DFT results

a free-standing (0001) film of 4 cation layers cut from layered hexagonal (P63/mmc) GaN, indexed on a 3.3 × 3.3 × 4.7 Å cell, bare by r2SCAN+rVV10 (remark: not checked against measurements) → surface energy per unit area (mean of both faces) 0.64 J m-2, excess energy over wurtzite bulk (P63mc) 680.3 meV per cation, energy of the crystal that it was cut from relative to the bulk wurtzite (P63mc) phase 491.3 meV per cation, abs(E_vac(top face) − E_vac(bottom face)) 0.03 eV
PtSi (space group Pnma), (111) surface, outer planes as cut: Pt/Si/Pt/Si2 at depths of 0.0/0.8/1.1/1.2 Å, axes: 5.7 × 3.6 × 6.0 Å by rev-vdW-DF2 (remark: not checked against measurements) → surface energy per unit area 1.43 J m-2